{"formula": "Nb5Si3", "sg": "P63/mcm", "case": "(10-12) surface", "xc": "r2SCAN", "E_surf [J/m^2]": 1.98}
{"formula": "LaTaN3", "sg": "P21/c", "case": "(100) surface", "xc": "r2SCAN", "remark": "perhaps lowered by a distortion", "E_surf [J/m^2]": 1.37}
{"formula": "PbGeTe2", "sg": "Pm, No. 6", "case": "(010) facet", "xc": "r2SCAN+rVV10", "E_surf [J/m^2]": 0.38}
{"formula": "Tb2Cr2C3", "sg": "C2/m, No. 12", "case": "(001) facet", "xc": "r2SCAN", "E_surf [J/m^2]": 1.49}
{"formula": "YMgCd", "sg": "P-62m, No. 189", "case": "(20-21) facet", "xc": "r2SCAN", "E_surf [J/m^2]": 1.07}
{"formula": "NiRhGe4", "sg": "P4/mmm", "case": "(100) surface, no spin", "xc": "r2SCAN", "E_surf [J/m^2]": 0.88}
{"formula": "Fe3Al13", "sg": "R3c", "case": "(21-31) surface, no spin", "xc": "r2SCAN", "E_surf [J/m^2]": 1.48}
{"formula": "Ta4W", "sg": "I4/m, No. 87", "case": "(210) facet", "xc": "r2SCAN+rVV10", "E_surf [J/m^2]": 3.15}
{"formula": "Cd11In", "sg": "I41/amd, No. 141", "case": "(321) facet", "xc": "r2SCAN", "remark": "perhaps lowered by a distortion", "E_surf [J/m^2]": 0.50}
{"formula": "Cu2ZnSnTe2Se2", "sg": "P1, No. 1", "case": "(011) facet", "xc": "r2SCAN+rVV10", "remark": "may be polar", "E_surf [J/m^2]": 0.55}
{"formula": "K2Sn2S5", "sg": "C2/c, No. 15", "case": "(021) facet", "xc": "r2SCAN+rVV10", "E_surf [J/m^2]": 0.32}
{"formula": "Hf6NiTe2", "sg": "P-62m, No. 189", "case": "(21-30) facet, NSP calculation", "xc": "r2SCAN", "E_surf [J/m^2]": 1.51}